HSE06+D3 predicts that Ag2ZnP2S6 [C2/c] has a theoretical band gap of 3.06 eV.
DFT-r2SCAN predicts that Li5Hg6Ga [Cmmm] has an elongation of the equilibrium shape of 1.04, a flatness of the equilibrium shape of 1.047, a mean surface energy of the equilibrium shape of 0.52 J/m², a formation energy of a 5 nm particle of -0.234 eV per atom and a sphericity of the equilibrium shape of 0.93.
r²SCAN+rVV10 predicts that the (100) surface plane of OsVTe₃ [P2₁/m] has a surface energy of 0.18 J/m2.
DFT-r2SCAN predicts that Cu2MnGeTe4 [I-42m] has a net moment of 0.00 μB/atom.
DFT-r2SCAN predicts that the N interstitial in SrLaGa₄ [P6/mmm] has a binding energy of one added N atom of 0.40 eV and a volume that one added N atom takes up of 2.9 Å³.
G0W0 with the Wannier-Mott model (from r²SCAN) gives YMoB₄ [Pbam] (remark: estimated for the indirect exciton, with the direct one at 0.50 eV, and with the binding by the Wannier-Mott model) a theoretical optical gap by G0W0 and the Bethe-Salpeter equation of 0.39 eV. Measurements on it find a band gap of 0.28 eV (resistivity vs temperature).
DFT-r2SCAN predicts that Mo₂₄GaSi₇ [Im-3] has a net moment of 0.00 μB/atom.
DFT-HSE06 gives La₃Au₃Bi₄ [I-43d] a theoretical least direct gap of 0.77 eV and a theoretical band gap with spin-orbit coupling of 0.46 eV.
r²SCAN+rVV10 gives HfMoN [P4/nmm] a density of 12.23 g/cm³, an energy above competing phases of 36 meV/atom, a cohesive energy of 7.16 eV/atom and a states at Fermi level of 0.35 per eV per atom.
DFT-r2SCAN gives HgBeS₂ [I-42d] (remark: no self-trapped carrier was found) a hole self-trapping energy of 0.00 eV.
DFT-r2SCAN predicts that Pd5Te6 [C2/m] has a shear modulus of 19 GPa and a Young's modulus of 51 GPa.
r²SCAN+rVV10 predicts that BaGdAgTe3 [Cmcm] has a volume of 32.4 Å³/atom.
r²SCAN+rVV10 gives LaSn2 [Cmcm] a bulk modulus of 53 GPa.
DFT-r2SCAN predicts that the neutral C vacancy in Zr₃Ta₂C₅ [R-3m] has an energy of a vacancy of the most electronegative element of 0.91 eV and a change of the net moment by a vacancy of 0.00 μB.
the study of a defect (r²SCAN, against HSE06's band edges) gives the Ag interstitial in ilmenite-type ZnTiO₃ a defect's formation energy in mid-gap, under the growth that favours it of 3.96 eV and an interstitial's formation energy in mid-gap, from its element of 3.96 eV.
r²SCAN+U gives TmCu₄Al₇O₁₆ [P2/m] (remark: 4f levels left out) a theoretical band gap of 1.33 eV.